Calculated properties

Within DFT (r2SCAN), RuPt4 (R-3m) is found to have a bulk modulus of 283 GPa.
Within DFT (r2SCAN), ErB2C2 (P4/mbm) is found to have an interband ε2 (3 eV) of 4.3 and an interband ε2 (5 eV) of 4.7.
RbYTe2O8 (C2/c) was studied in DFT (r2SCAN), where its distance to the next valence band equals 0.00 eV.
Cs2Tl2IrO4 (C2/m) was studied in r2SCAN+rVV10, where its nearest neighbours (Ir–O) equals 1.91 Å, its nearest neighbours (Tl–O) equals 2.45 Å and its nearest neighbours (Cs–O) equals 2.98 Å.
Within DFT (r2SCAN), K$_3$BaCu$_7$S$_6$ (C2/m) is found to have an electrons per atom (filled shells, S 3p) of 5.1 and a band centre from the valence band top (filled shells, S 3p) of -3.54 eV.
ordered Cs$_{1.5}$Rb$_{1.5}$Bi (P3m1) was studied in hybrid DFT (HSE06), where its calculated band gap equals 0.3 eV.
CaTiF$_5$ (P2$_1$/c) was studied in r2SCAN+U, where its hole mass (along c) equals 7.0 m_e.
Zr$_4$CoPdAs$_2$ (Pm) was studied in DFT (r2SCAN), where its volume equals 18 Å³/atom.
YNb$_2$Ga$_4$ (I4/mmm) was studied in DFT (r2SCAN), where its states at the Fermi level equals 0.37 per eV per atom.
Y$_4$BiPSe$_2$ (P2/m) was studied in r2SCAN+rVV10, where its electrons per atom (filled shells, Y 4d) equals 2.1, its electrons per atom (filled shells, Bi 6s) equals 1.5, its band centre from the Fermi level (filled shells, Bi 6s) equals -11.51 eV, its electrons per atom (filled shells, Bi 6p) equals 3.8, its band centre from the Fermi level (filled shells, Bi 6p) equals -2.80 eV and its electrons per atom (filled shells, P 3p) equals 4.0.
ZnMn$_2$GaO$_6$ (P1) was studied in r2SCAN+U, where its mean Bader charge (Zn) equals 1.37 e, its mean Bader charge (Mn) equals 1.94 e, its mean Bader charge (Ga) equals 1.99 e and its mean Bader charge (O) equals -1.21 e.
Within DFT (r2SCAN), YMg$_4$Ag (Pmma) is found to have an electrons per atom (filled shells, Y 4d) of 2.6, a band centre from the Fermi level (filled shells, Y 4d) of -1.18 eV, an electrons per atom (filled shells, Ag 4d) of 9.9 and a band centre from the Fermi level (filled shells, Ag 4d) of -5.63 eV.